Simulation summary

Task: estimate the DD-PBE0 result for Na2CdSTe (Cm).
Answer: calculated band gap 2.5 eV